r²SCAN+rVV10 predicts that RbErO2 [R-3m] has a ρ of 7.21 g/cm3 and an energy relative to competing phases of -126 meV/atom.

r2SCAN predicts that HfTi2C [Cmmm] has a ρ of 7.61 g/cm3, an energy relative to competing phases of 77 meV/atom, a cohesive energy of 6.34 eV per atom and a total DOS at the Fermi energy of 0.72 per eV per atom.

r²SCAN+U predicts that pyrochlore Lu2V2O7 [Fd-3m] has a ρ of 7.71 g/cm3 and an energy relative to competing phases of 35 meV/atom.

r²SCAN+rVV10 gives Y2Bi [P4/nmm] a ρ of 7.29 g/cm3, an energy relative to competing phases of 1 meV/atom, a cohesive energy of 4.53 eV per atom and a total DOS at the Fermi energy of 0.61 per eV per atom.

r2SCAN predicts that Ho3N2 [R-3m] (treated as non-magnetic) has a ρ of 9.70 g/cm3 and a total DOS at the Fermi energy of 0.507 per eV per atom.

r2SCAN gives Zr3AlN [Cmcm] a ρ of 5.97 g/cm3, an energy relative to competing phases of -44 meV/atom, a cohesive energy of 6.18 eV per atom and a total DOS at the Fermi energy of 0.51 per eV per atom.

HSE06 gives W5N6 [P63/mcm] a ρ of 14.57 g/cm3 and an energy relative to competing phases of 166 meV/atom.

Measurements on Li2SrSiS4 (I-42m) find a density of 2.661 g/cm³ (tetragonal, X-ray density). r²SCAN+rVV10 gives Li2SrSiS4 [I-42m] a ρ of 2.65 g/cm3 and a cohesive energy of 4.38 eV per atom.

r²SCAN+rVV10 gives Be2Sn2AsP3 [C2] a ρ of 4.34 g/cm3, an energy relative to competing phases of 2 meV/atom and a cohesive energy of 3.84 eV per atom.

r2SCAN predicts that SrCaGe [Pnma] has a ρ of 3.63 g/cm3, an energy relative to competing phases of -32 meV/atom and a cohesive energy of 3.31 eV per atom.

vdW-DF3-opt2 predicts that Sb2SiTe4 [R-3m] has a ρ of 6.15 g/cm3, an energy relative to competing phases of 69 meV/atom and a total DOS at the Fermi energy of 0.00 per eV per atom.

r2SCAN predicts that Ca4Bi3 [I-43d] has a ρ of 5.82 g/cm3, an energy relative to competing phases of 5 meV/atom, a cohesive energy of 3.19 eV per atom and a total DOS at the Fermi energy of 0.73 per eV per atom.

PBEsol gives Zr3TiN4 [R-3m] a ρ of 7.01 g/cm3, an energy relative to competing phases of 37 meV/atom and a total DOS at the Fermi energy of 0.34 per eV per atom.

rev-vdW-DF2 predicts that BaGaGe [P63/mmc] has a ρ of 5.56 g/cm3, an energy relative to competing phases of -10 meV/atom and a total DOS at the Fermi energy of 0.52 per eV per atom.

r²SCAN+rVV10 predicts that IrSbSe4 [P21/c] has a ρ of 7.40 g/cm3, an energy relative to competing phases of 124 meV/atom and a cohesive energy of 3.77 eV per atom.

r²SCAN+rVV10 predicts that Sb4As3S [Pm] has a ρ of 6.09 g/cm3, an energy relative to competing phases of 100 meV/atom, a cohesive energy of 2.89 eV per atom and a total DOS at the Fermi energy of 0.44 per eV per atom.

r2SCAN predicts that Ag3VO4 [I-42m] has a ρ of 6.00 g/cm3, an energy relative to competing phases of 37 meV/atom and a cohesive energy of 4.31 eV per atom.

As measured, CuGaS2 (I-42d) has a density of 4.35 g/cm³ (gallite, calculated from X-ray cell). r2SCAN gives chalcopyrite CuGaS2 a ρ of 4.41 g/cm3, an energy relative to competing phases of -68 meV/atom and a cohesive energy of 3.87 eV per atom.

r²SCAN+rVV10 predicts that Y10Ga3Te3 [P-62m] has a ρ of 5.82 g/cm3, an energy relative to competing phases of 30 meV/atom, a cohesive energy of 4.66 eV per atom and a total DOS at the Fermi energy of 0.59 per eV per atom.

r2SCAN predicts that W2MoMn3B4 [Amm2] has a ρ of 10.87 g/cm3, an energy relative to competing phases of 18 meV/atom, a cohesive energy of 6.02 eV per atom and a total DOS at the Fermi energy of 0.30 per eV per atom.

r2SCAN gives CoSb2O6 [P42/mnm] a ρ of 6.53 g/cm3, an energy relative to competing phases of -67 meV/atom and a cohesive energy of 4.50 eV per atom.

r2SCAN predicts that ordered CdSe0.5S0.5 [R3m] has a ρ of 5.15 g/cm3, an energy relative to competing phases of 9 meV/atom and a cohesive energy of 2.68 eV per atom.

r2SCAN predicts that Sc4S3 [Cmmm] has a ρ of 3.42 g/cm3, an energy relative to competing phases of 10 meV/atom, a cohesive energy of 5.38 eV per atom and a total DOS at the Fermi energy of 0.47 per eV per atom.

r²SCAN+U gives NiTiTeO6 [P-31c] a ρ of 5.56 g/cm3 and an energy relative to competing phases of 56 meV/atom.

r2SCAN gives LaPt [Cmcm] a ρ of 10.96 g/cm3, an energy relative to competing phases of -78 meV/atom, a cohesive energy of 6.08 eV per atom and a total DOS at the Fermi energy of 0.74 per eV per atom.

Experiment gives HfTe5 (Cmcm) a density of 6.806 g/cm³ (298 K, pycnometry). vdW-DF3-opt2 gives HfTe5 [Cmcm] a ρ of 6.84 g/cm3, an energy relative to competing phases of -1 meV/atom and a total DOS at the Fermi energy of 0.08 per eV per atom.

As measured, LaOF (phase not stated) has a density of 6.02 g/cm³. r2SCAN gives tetragonal LaOF [P4/nmm] a ρ of 5.97 g/cm3, an energy relative to competing phases of -58 meV/atom and a cohesive energy of 6.71 eV per atom.

r2SCAN gives Li4GaSbO6 [C2] a ρ of 4.76 g/cm3, an energy relative to competing phases of -8 meV/atom and a cohesive energy of 4.47 eV per atom.

r²SCAN+rVV10 predicts that Tb5Te4 [I4/m] has a ρ of 7.90 g/cm3, an energy relative to competing phases of 127 meV/atom and a total DOS at the Fermi energy of 0.71 per eV per atom.

r2SCAN predicts that Ge3As2O9 [P63/m] has a ρ of 4.02 g/cm3, an energy relative to competing phases of 54 meV/atom and a cohesive energy of 4.63 eV per atom.

r2SCAN predicts that Pb2ZrTiO6 [I4mm] has a ρ of 7.94 g/cm3, an energy relative to competing phases of 31 meV/atom and a cohesive energy of 5.92 eV per atom.

vdW-DF3-opt2 predicts that Zr2N2S [P63/mmc] has a ρ of 5.58 g/cm3 and an energy relative to competing phases of -175 meV/atom.